DFT results

Formula  Symmetry  Case  Functional  Remark  Result
GaAl  R-3m  -3% biaxial strain in the (10-10) plane  PBEsol  doubtful  E(ε) − E(0) 5.670 meV per atom
WO3  Pm-3m  +0.5% biaxial strain in the (001) plane  AM05  -  E(ε) − E(0) 1.276 meV per atom; average in-plane normal stress (+ tensile, − compressive) 3.362 GPa
Sb  -  sheet, -1% biaxial strain in its plane  MACE-MPA-0 (machine-learned potential)  -  E(ε) − E(0) 1.819 meV per atom; average in-plane stress (tensile positive) -0.557 N/m
CdZn3O4  P3m1  +1.5% biaxial strain in the (0001) plane  PBEsol  -  E(ε) − E(0) 2.599 meV per atom; average in-plane normal stress (+ tensile, − compressive) 2.575 GPa
WMo2N3  P-6m2  -1% uniaxial strain along [0001]  SevenNet-l3i5 (machine-learned potential)  -  E(ε) − E(0) 1.504 meV per atom; applied uniaxial stress (σ > 0 for tension) -4.649 GPa
GaAlO3  Cm  +2% biaxial strain in the (100) plane, other dimensions held  SevenNet-l3i5 (machine-learned potential)  -  E(ε) − E(0) 10.01 meV per atom; average in-plane normal stress (+ tensile, − compressive) 7.464 GPa
Na2TaNbO6  P4/mmm  +3.38% shear strain between [001] and [100]  PET-OMAD-S (machine-learned potential)  -  E(ε) − E(0) 3.156 meV per atom; shear stress 2.438 GPa
RuCoPdNi  Pmmm  +3% biaxial strain in the (001) plane  PET-OMat-S (machine-learned potential)  -  E(ε) − E(0) 17.35 meV per atom; average in-plane normal stress (+ tensile, − compressive) 6.739 GPa
ordered CdS0.6Se0.4  R3m  +1% biaxial strain in the (0001) plane  Stillinger-Weber (force field)  -  E(ε) − E(0) 2.038 meV per atom; average in-plane normal stress (+ tensile, − compressive) 1.241 GPa
HfTi3Si4  Pmmm  -0.5% biaxial strain in the (010) plane  PET-MAD-S 1.6 (machine-learned potential)  -  E(ε) − E(0) 0.479 meV per atom; average in-plane normal stress (+ tensile, − compressive) -1.013 GPa
SC16 GaAs  Pa-3  -3% biaxial strain in the (111) plane  GFN1-xTB (tight binding)  -  E(ε) − E(0) 15.01 meV per atom; average in-plane normal stress (+ tensile, − compressive) -3.765 GPa
marcasite FeS2  Pnnm  +1.6% uniaxial strain along [001]  LDA  -  E(ε) − E(0) 2.917 meV per atom; applied uniaxial stress (σ > 0 for tension) 4.703 GPa
wurtzite ZnO  P63mc  -0.5% uniaxial strain along [0001]  PBE  -  E(ε) − E(0) 0.151 meV per atom; applied uniaxial stress (σ > 0 for tension) -0.673 GPa
zircon-type ScPO4  -  -0.75% uniaxial strain along [110]  PBEsol  -  E(ε) − E(0) 0.219 meV per atom; applied uniaxial stress (σ > 0 for tension) -0.847 GPa
beta-CuCl  -  -1% biaxial strain in the (0001) plane  GFN1-xTB (tight binding)  -  E(ε) − E(0) 0.940 meV per atom; average in-plane normal stress (+ tensile, − compressive) -0.722 GPa
ordered AlP0.75Sb0.25  R3m  -2% uniaxial strain along [0001]  PET-MAD-S 1.6+D3(BJ) (machine-learned potential)  -  E(ε) − E(0) 3.890 meV per atom; applied uniaxial stress (σ > 0 for tension) -2.747 GPa